First-principles data

Crystal & Symmetry & Theory & Result \\
\hline
Gd₂K₂Sb₂Se₉ & C2/m & r²SCAN+rVV10 & average partial charge on potassium by Bader partitioning 0.81 e; average partial charge on gadolinium by Bader partitioning 1.84 e; average partial charge on antimony by Bader partitioning 1.00 e; average partial charge on selenium by Bader partitioning -0.81 e \\
Sn₄TeSe₃ & Pm & r²SCAN+rVV10 & average partial charge on tin by Bader partitioning 0.81 e; average partial charge on tellurium by Bader partitioning -0.66 e; average partial charge on selenium by Bader partitioning -0.87 e \\